- In2PAs in P-4m2, #115, +1.6% (110) biaxial strain, out-of-plane dimension fixed: DFT-LDA (remark: without LO-TO splitting) top optical phonon 292 cm-1
- AlGaN2 in P3m1, #156, external pressure of 0.5 GPa: PET-OMat-S (machine-learned potential) (remark: without LO-TO splitting) top optical phonon 689 cm-1
- Na2KSbCl6 in P4/m, #83: PET-MAD-S 1.6 (machine-learned potential) (remark: without LO-TO splitting) top optical phonon 356 cm-1
- Li2NbSe2 in P-4m2, on the lattice of Li2CrSe2: WC (remark: without LO-TO splitting) top optical phonon 403 cm-1